Simulation summary

When BaSrIn4O8 (space group Pm) (at 12 GPa) is calculated with PBEsol, the harmonic mean of the directional hole effective masses is 1.354 m0.